Calculations on Mo substituting for Ru at the (112) antiphase boundary in RuAl in Pm-3m (with a shift of 1/2[11-1], after sliding sideways from the ideal structure) with RPBE on r2SCAN geometries (remark: not checked against measurements) yield an E_seg at the site nearest the fault plane, negative for binding of -0.964 eV.
With scalar-relativistic ωB97M-V, we obtain for an isolated pair of neutral Sc and Ta atoms (lowest electronic state found, head-on collision, by centre-of-mass energy) (remark: not checked against measurements; lacks spin-orbit coupling, which matters here) a minimum internuclear distance at a collision energy of 1 eV of 1.832 Å, a minimum internuclear distance at a collision energy of 3 eV of 1.713 Å, a minimum internuclear distance at a collision energy of 10 eV of 1.529 Å, a minimum internuclear distance at a collision energy of 30 eV of 1.322 Å and a minimum internuclear distance at a collision energy of 100 eV of 1.065 Å.
Calculations on the gas-phase reaction RhH(PF3)4 → RhH(PF3)3 + PF3 with ωB97M-V//PBE0-D3(BJ) (remark: not checked against measurements) yield a reaction enthalpy Δ_rH at T = 298 K of 123.5 kJ mol⁻¹.
Calculations on the removal of one surface atom as PtO2(g) on O-covered Pt(111) at a coverage of 22.5 O atoms/nm², starting from the clean surface (0.80 nm² cell) with rev-vdW-DF2//r2SCAN+rVV10 (remark: not checked against measurements; a rebuilt layer, which a real surface needn't reach; an upper bound) yield a minimum removal energy over the sites sampled, any ligands coming from the surface of 4.66 eV.
With ωB97M-V/C-PCM//B3LYP-D4, we obtain for the Si–N bond-breaking reaction between OH⁻ and a cluster mimicking silicon nitride (Si(NH2)3-NH2) under aqueous conditions (3 further explicit waters, etchant at 1 mol/L, associative path) (remark: this method missed its lab check) a complexation free energy at 25 °C (reactant complex minus separated reactants) of 36.5 kJ mol⁻¹, a free energy of the Si–O bond-forming transition state TS1 relative to the isolated reactants at 25 °C of 72.8 kJ mol⁻¹, a ΔG(INT1, adduct) at 25 °C relative to separated reactants of 51.9 kJ mol⁻¹, a relative free energy of the second transition structure (H transfer) at 25 °C, with the sum of the isolated reactants set to zero of 57.1 kJ mol⁻¹, a ΔG(IM2) relative to isolated reactants (adduct, T = 25 °C) of 44.5 kJ mol⁻¹ and a free energy of the product complex with respect to the isolated reactants at 25 °C of -28.2 kJ mol⁻¹.
With r2SCAN-D4/SMD//B3LYP-D4, we obtain for the formation of CH3COOH and GeH(SiH3)2(OSiH3) from CH3C(O)OOH and GeH(SiH3)3 in aqueous solution (undissociated molecules at 1 mol/L in pure water, no explicit solvent) (remark: checked against only a few measurements) a ΔG at 25 °C of -394.1 kJ mol⁻¹.
Calculations on an O vacancy (charge +1; the missing O was bonded to 2 In, 1 Ga and 1 Zn; nearest metals Ga at 2.0 Å, Zn at 2.5 Å, In at 2.7 Å, In at 3.1 Å and In at 3.6 Å) in amorphous In-Ga-Zn oxide (In:Ga:Zn = 3:2:1) with HSE06 (remark: not checked against measurements; a learned potential made the glass; it may ionize in a larger cell) yield an E_q − ½(E_(q−1) + E_(q+1)) (> 0: charge state q never stable) of 0.43 eV.
Calculations on gaseous Nb(OMe)2 (name: dimethoxoniobium) with binary-encounter-Bethe (BEB) theory on Hartree-Fock orbitals with an ωB97M-V threshold (remark: not checked against measurements; Hartree-Fock's electronic state may differ from DFT's) yield a total ionization cross section at an incident electron energy of 50 eV of 13.0 Å², a total ionization cross section at an incident electron energy of 70 eV of 13.8 Å², a total ionization cross section at an incident electron energy of 100 eV of 13.6 Å², a total ionization cross section at an incident electron energy of 200 eV of 11.1 Å², a total ionization cross section at an incident electron energy of 500 eV of 6.64 Å² and a total ionization cross section at an incident electron energy of 1000 eV of 4.06 Å².
Calculations on the reaction Hf(CH3)* + 3 F* → Hf vacancy + HfF3(CH3)(g) at a top Hf atom (originally bonded to 6 F) on HfOF2 (amorphous) (1.39 nm² cell) with ωB97M-V//r2SCAN+rVV10 (remark: not checked against measurements; one site of one small amorphous model) yield an energy to desorb the etch product of 2.95 eV.
With LDA on r2SCAN+rVV10 geometries, we obtain for a shorted Hf0.5Zr0.5O2-based FeCAP (Pca21 phase, (001) orientation) with Ir(001) electrodes (8 cation planes thick, ordered alloy, fcc Ir strained to fit the film, abrupt single-domain model, polarization counted from cubic fluorite) (remark: the same calculation in HSE06 missed its lab check; the electrode is strained by up to 7.4%; an electrode reconstructed) a conduction-band offset from the electrode Fermi level (P away from the interface) of 1.92 eV, a Schottky barrier for electrons Φ_Bn (P toward the contact) of 2.35 eV, a hole injection barrier at the electrode from which the polarization points away of 2.06 eV and a p-type SBH (polarization into the interface) of 1.64 eV.
Calculations on LiAg in I41/amd (r2SCAN structure) with HSE06 + Boltzmann transport with a constant mean free path (remark: the same calculation in r2SCAN missed its lab check; the lattice has imaginary phonons at 295 K in one or more functionals; the mean Hall coefficient's sign depends on the scattering that is assumed) yield a single-band carrier concentration at 295 K from the absolute value of the mean R_H of 5.30 ×10²² cm⁻³ and a Hall mobility per nanometre of carrier mean free path (T = 295 K) of 1.11 cm²/(V s).
With PBEsol + Landauer transport, we obtain for Co substituting for Si at the asymmetric 61.9° grain boundary (1 -5 5)/(-7 -1 1) (Σ17) in fluorite CoSi2 (lowest arrangement found, 1.98 antisite atoms per nm²) (remark: the same calculation in r2SCAN missed its lab check on pure metals' clean boundaries; may depend on the cell's size; without spin, though a magnetic state lies lower; may not be converged) an areal resistance of 2.85 fΩ m², a mean electron reflectivity seen from the (1 -5 5) grain of 69.7 %, a mean electron reflectivity seen from the (-7 -1 1) grain of 69.5 % and a Landauer conductance per unit area of 0.2443 ×10¹⁵ S/m².
With r2SCAN+rVV10, we obtain for wurtzite AlN with Mg on 6.25% of the cation sites and compensating vacancies on 2.08% of the N sites (stress-free, one quasi-random Al45Mg3N47 cell) a static dielectric tensor component ε_11 = ε_22 at constant strain (3 ∥ c) of 7.89 and a static relative permittivity ε_r along c at constant strain of 9.35.
With HSE06 on r2SCAN geometries, we obtain for an O atom (bonded to 1 In and 2 Ga; 2.69 Å from the defect) at an O vacancy holding two H (charge +2; as one H on metal and a hydroxyl; the missing O was bonded to 3 In; nearest metals In at 1.9 Å, In at 2.1 Å, In at 2.3 Å, In at 3.1 Å and Ga at 3.3 Å) in amorphous In-Ga-Zn oxide (In:Ga:Zn = 2:1:1) (remark: such values missed their lab check; a learned potential made the glass) an electric quadrupole coupling constant C_Q of the O-17 nucleus of 3.71 MHz.
With rev-vdW-DF2//r2SCAN+rVV10, we obtain for the reaction SiH4(g) + Cl* → SiH3* + HCl(g) (exchange with a surface group; the two bonds swap partners) at a surface Ge atom next to Si on Si(001)-2x1:Cl (2.36 nm² cell) (remark: not checked against measurements; a higher saddle may lie on the way; includes a rearrangement after desorption; other bonds change too; the saddle covers only a later part of the step) an effective energy barrier including the desorption step (largest climb from any state to any later state) of 1.49 eV.
With PBEsol, we obtain for a 3-atom Ti cluster on TiN(111), with a full layer of O in the places of the next N (lowest form found, unreacted with the surface) (remark: the same calculation in r2SCAN+rVV10 missed its lab check; its magnetic state differs between methods; an idealized termination) an average adatom–adatom binding energy per atom of the cluster, isolated-adatom reference (positive = attractive) of -0.65 eV, an E_detach (one atom to an isolated adatom) of -0.90 eV, a formation energy per atom relative to the bulk metal of 0.14 eV and an E_bind per atom, free-atom reference (positive = stable) of 5.68 eV.